When L12 Fe₃Ga is calculated with SevenNet-l3i5 (machine-learned potential), the Hill shear modulus is 54.43 GPa, the polycrystalline Young's modulus (Hill) is 148.2 GPa, the c11 is 221.1 GPa, the c12 is 155.9 GPa, the c44 is 76.79 GPa and the ν_VRH is 0.361.
When the (0001) facet of Mg₃La in #194 (10.5 Å thick) is calculated with HSE06 (remark: doubtful: it includes the strain energy of another functional's geometry), the γ_surf is 0.8 J/m^2.
We ran HSE06 on a neutral F interstitial in LiMnBO3 in P-6 (36-atom cell, from the pure elements) (remark: not the ground state) and found that its E_f is -1.5 eV.
We ran rVV10 on Au substituting for Mg in MgBi2O6 in P42/mnm (1 in 4) (remark: doubtful: it includes the strain energy of another functional's geometry) and found that its energy of substitution is 6.2 eV.
We ran r2SCAN on the (100) facet of ordered Ga₀.₂Al₀.₈N in #82 (7.0 Å thick) and found that its CBM depth below vacuum is 5.1 eV.
When ZrRuAl in #63 is calculated with PBEsol, the softest optical mode frequency at q = 0 (negative if unstable) is 140.5 cm-1.
We ran r2SCAN on Bi_Te (site 1 of 2) in ordered HgS₀.₄Te₀.₆ in #22 (1 of 9 replaced) and found that its lattice parameter along the a axis is 6.302 Å, its lattice parameter b is 6.287 Å, its unit cell dimension c is 31.94 Å, its avg. dopant–NN distance (4 neighbors) is 2.817 Å and its relative change in volume per atom is 0.395 %.
We ran r2SCAN on neutral Vac_Ti (6-fold site) in Ti₃VTe₆ in #148 (supercell size: 30 atoms) and found that its average displacement of first-nearest-neighbor atoms away from the defect site is -0.044 Å and its maximum host-atom displacement is 0.096 Å.
We ran WC on CuNi₂In in #63 and found that its density of states within about 0.4 eV of the Fermi energy is 0.576 states/eV per atom.
We ran HSE06 on neutral Li_Sc in LiScTi₂O₆ in #146 (supercell size: 40 atoms) and found that its calculated max. energy gap near EF is 3.176 eV, its calculated energy separation between the highest filled and lowest empty states is 0.986 eV, its net spin magnetic moment per cell is 2 μB and its maximum local spin moment is 0.556 μB.
We ran r2SCAN on the (001) surface of NdScGe in I4/mmm (7.9 Å film) and found that its magnetic moment per atom is 1.3 μB/atom.
We ran r2SCAN+rVV10 on Sb_Sn in TaFe₂Sn in #225 (1 of 8 replaced) (remark: not the ground state) and found that its energy of substitution is 0.1 eV.
When the (010) facet of Pb₃SnS₄ in #11 (10.3 Å thick) is calculated with SCAN+rVV10, the CBM depth below vacuum is 3.7 eV.
When neutral In_Sb (site 3 of 3) in ordered In₀.₆Al₀.₄Sb in #8 (30-atom supercell, referenced to the pure elements) is calculated with SevenNet-0 (machine-learned potential), the E_f is 1.0 eV.
When CaZnPH in #186 is calculated with PBEsol, the enthalpy of formation is -0.7 eV/atom.
We ran HSE12 on Ag₃CuIn in #62 and found that its calculated bandgap is 0.0 eV.